First-principles data

According to RS-DDH, a neutral argon interstitial defect (Ar_i) in Ag3TiF7 in R3m (33-atom cell) has a theoretical width of the largest electronic gap close to E_F of 4.337 eV and a theoretical gap between the highest occupied and lowest unoccupied levels of 4.337 eV.